At the hybrid DFT (HSE06) level, C5H8NO3PS (P21/c) shows a computed direct band gap of 3.61 eV and a computed band gap with SOC of 3.60 eV.